{"compound": "amorphous HfO2 with 6.7 OH per nm²", "system": "Al atom (bonded to 3 Cl, and to O of the surface) of intact adsorbed AlCl3, coverage 0.84 per nm²", "method": "r²SCAN+rVV10", "remark": "one small patch, and a learned potential made the glass; a bond of the surface opens", "shortest bond length Al-Cl [Å]": 2.13, "longest bond length Al-Cl [Å]": 2.18, "bond length Al-O (to the surface) [Å]": 1.75, "height above the adsorbate-free surface's top heavy atom [Å]": -0.1}
{"compound": "bare Rh(111)", "system": "Al atom (in AlCl2; bonded to 2 Cl, and to 3 Rh of the surface) of the adsorbed product of the step AlCl3 → AlCl2* + Cl*, coverage 1.01 per nm²", "method": "r²SCAN+rVV10", "remark": "the product may have lower forms", "shortest bond length Al-Cl [Å]": 2.10, "longest bond length Al-Cl [Å]": 2.24, "shortest bond length Al-Rh (to the surface) [Å]": 2.44, "longest bond length Al-Rh (to the surface) [Å]": 2.86, "height above the adsorbate-free surface's top heavy atom [Å]": 2.0}
{"compound": "dried amorphous SiO2 substrate with exposed, strained silicon sites and 1.4 × 10¹⁴ free OH groups per cm²", "system": "Al atom (bonded to 3 Cl, and to O of the surface) of intact adsorbed AlCl3, at a coverage of 0.69/nm²", "method": "r²SCAN+rVV10", "remark": "one small patch, and a learned potential made the glass; the surface is metastable, as it has a lower form; at best metastable, as a reacted form is lower", "shortest bond length Al-Cl [Å]": 2.10, "longest bond length Al-Cl [Å]": 2.12, "bond length Al-O (to the surface) [Å]": 1.91, "height above the adsorbate-free surface's top heavy atom [Å]": 0.3}
{"compound": "β-Si3N4(0001) (6.0 NH2/nm², 6.0 NH/nm²)", "system": "Al atom (bonded to 3 Cl, and to N of the surface) of intact adsorbed AlCl3, at a coverage of 0.67/nm²", "method": "r²SCAN+rVV10", "shortest bond length Al-Cl [Å]": 2.13, "longest bond length Al-Cl [Å]": 2.14, "bond length Al-N (to the surface) [Å]": 1.92, "height above the adsorbate-free surface's top heavy atom [Å]": 1.8}